Calculations on SrSn2Te3 in P-3m1 with HSE06 yield a unit-cell parameter a of 4.582 Å, a c-axis lattice parameter of 11.30 Å, a ρ_calc of 5.720 g/cm3, an avg. NN distance r_NN of 3.228 Å and a minimum distance between any two atoms of 3.203 Å.
Calculations on Zn₄Cd₄SSe₇ in P3m1, No. 156 with r²SCAN yield a unit-cell parameter a of 4.126 Å and a c-axis lattice parameter of 27.44 Å.
Calculations on an Al substitutional on Zn (next to 8 Sc and 6 Zn) in Zn₄FeSc₅ in P4/mmm, No. 123 (1-in-16 replacement) with r²SCAN yield a unit-cell parameter a of 3.263 Å, a c-axis lattice parameter of 16.70 Å, a ⟨d_NN⟩ (dopant site, 14-fold coordination) of 3.079 Å and a relative change in volume per atom of 0.288 %.
With GGA-PBEsol, we obtain for a Pd substitutional on Rh in RhSmSr₃O₆ in R3̄c, No. 167 (1-in-4 replacement) a unit-cell parameter a of 9.727 Å, a c-axis lattice parameter of 11.41 Å, a ⟨d_NN⟩ (dopant site, 6-fold coordination) of 2.062 Å and a relative change in volume per atom of 0.486 %.
Calculations on a Cu substitutional on Rh in SnRhZr₆ in Pm3̄, No. 200 (1-in-4 replacement) with r²SCAN yield a unit-cell parameter a of 5.528 Å, a ⟨d_NN⟩ (dopant site, 12-fold coordination) of 3.100 Å and a relative change in volume per atom of 0.270 %.
Calculations on a Sb substitutional on Si in wurtzite-stannite Cu₂MgSiSe₄ (1-in-4 replacement) with HSE06 yield a unit-cell parameter a of 8.052 Å, a cell length b of 6.910 Å, a c-axis lattice parameter of 6.604 Å, a ⟨d_NN⟩ (dopant site, 4-fold coordination) of 2.629 Å and a relative change in volume per atom of 2.977 %.
With r2SCAN+D3(BJ), we obtain for a F substitutional on S (next to 1 Mo and 2 Nb) in ReMo₂NbS₈ in Pmm2, No. 25 (1-in-16 replacement) a unit-cell parameter a of 3.206 Å, a cell length b of 12.01 Å, a c-axis lattice parameter of 5.521 Å, a ⟨d_NN⟩ (dopant site, 3-fold coordination) of 2.220 Å and a relative change in volume per atom of -1.054 %.
Calculations on BaLa2Mn2O7 in I4/mmm with r²SCAN yield a unit-cell parameter a of 3.935 Å and a c-axis lattice parameter of 20.63 Å.
With r²SCAN, we obtain for MnAg₂GeS₄ in I4̄, No. 82 a unit-cell parameter a of 5.735 Å and a c-axis lattice parameter of 10.73 Å.
With r²SCAN, we obtain for Pb substituting for Sn in stannite Cu2MnSnSe4 in I-42m (1 in 4) a unit-cell parameter a of 5.773 Å, a c-axis lattice parameter of 11.46 Å, a ⟨d_NN⟩ (dopant site, 4-fold coordination) of 2.748 Å and a relative change in volume per atom of 0.758 %.
Calculations on a Zn substitutional on Al (next to 6 Al, 1 Pt and 7 Rh) in Al₆PtRh₅ in C2/m, No. 12 (1-in-18 replacement) with r²SCAN yield a unit-cell parameter a of 4.164 Å, a cell length b of 12.48 Å, a c-axis lattice parameter of 6.188 Å, a ⟨d_NN⟩ (dopant site, 14-fold coordination) of 2.773 Å and a relative change in volume per atom of -0.100 %.
With r²SCAN, we obtain for AgMg₃Ba₂ in R3̄m, No. 166 a unit-cell parameter a of 6.365 Å and a c-axis lattice parameter of 16.26 Å.
Calculations on an I substitutional on Cl (site 1 of 2) in Bi₂STeCl₂ in P3m1, No. 156 (1-in-8 replacement) with r2SCAN+D3(BJ) yield a unit-cell parameter a of 4.157 Å, a c-axis lattice parameter of 12.58 Å, a ⟨d_NN⟩ (dopant site, 3-fold coordination) of 3.234 Å and a relative change in volume per atom of 2.760 %.
With HSE06, we obtain for a vanadium substitutional on Nb in ferroelectric lithium metaniobate in R3c, No. 161 (1-in-8 replacement) a unit-cell parameter a of 5.113 Å, a c-axis lattice parameter of 13.80 Å, a ⟨d_NN⟩ (dopant site, 6-fold coordination) of 1.929 Å and a relative change in volume per atom of -1.074 %.
Calculations on CoTa2Se6 in C2/m with r2SCAN+rVV10 yield a unit-cell parameter a of 12.72 Å, a cell length b of 3.356 Å, a c-axis lattice parameter of 10.43 Å, a ρ_calc of 7.594 g/cm3, an avg. NN distance r_NN of 2.449 Å and a cell angle beta (conventional cell) of 118.5 degrees.
Calculations on Ta₂Ti₃C₄ in C2/m, No. 12 with r²SCAN yield a unit-cell parameter a of 10.20 Å, a cell length b of 3.108 Å, a c-axis lattice parameter of 7.526 Å, a ρ_calc of 8.836 g/cm3, an avg. NN distance r_NN of 2.116 Å and a cell angle beta (conventional cell) of 119.4 degrees.
With r2SCAN+D3(BJ), we obtain for HfZr2Se3Te3 in P3m1 a unit-cell parameter a of 3.856 Å and a c-axis lattice parameter of 19.57 Å.
With GGA-PBEsol, we obtain for a Fe substitutional on Cr in MoTi₂CrN₄ in P3m1, No. 156 (1-in-4 replacement) a unit-cell parameter a of 2.817 Å, a c-axis lattice parameter of 10.72 Å, a ⟨d_NN⟩ (dopant site, 6-fold coordination) of 2.092 Å and a relative change in volume per atom of 0.678 %.
Calculations on a Ga substitutional on Ta in M-yttrium orthotantalate in C2/c, No. 15 (1-in-4 replacement) with r²SCAN yield a unit-cell parameter a of 7.049 Å, a cell length b of 10.97 Å, a c-axis lattice parameter of 5.092 Å, a ⟨d_NN⟩ (dopant site, 4-fold coordination) of 1.877 Å and a relative change in volume per atom of 0.001 %.
Calculations on wolfram in Im3̄m, No. 229 with r²SCAN yield a unit-cell parameter a of 3.173 Å, a ρ_calc of 19.11 g/cm3, an avg. NN distance r_NN of 2.748 Å and a W–neighbour distance averaged over the 8 closest atoms of 2.748 Å. When W (Im-3m) is measured, a = 3.165 Å (bcc, hydrogen annealed at 1400 C) and the density is 19.3 g/cm³ (bcc, wire).
With r²SCAN, we obtain for Cu₂BaO₄ in I4₁/a, No. 88 a unit-cell parameter a of 6.270 Å and a c-axis lattice parameter of 9.492 Å.
Calculations on a Ge substitutional on P (site 1 of 2) in Al₂In₂NP₃ in Pmm2, No. 25 (1-in-12 replacement) with r²SCAN yield a unit-cell parameter a of 3.916 Å, a cell length b of 7.584 Å, a c-axis lattice parameter of 5.424 Å, a ⟨d_NN⟩ (dopant site, 4-fold coordination) of 2.506 Å and a relative change in volume per atom of 0.880 %.
With r²SCAN, we obtain for Ta3MoC2 in P3m1 a unit-cell parameter a of 3.105 Å and a c-axis lattice parameter of 9.705 Å.
With r2SCAN+rVV10, we obtain for an Al substitutional on W (10-fold site) in WNbS₃Te in Pmm2, No. 25 (1-in-4 replacement) a unit-cell parameter a of 3.264 Å, a cell length b of 13.01 Å, a c-axis lattice parameter of 5.899 Å, a ⟨d_NN⟩ (dopant site, 2-fold coordination) of 2.293 Å and a relative change in volume per atom of 0.149 %.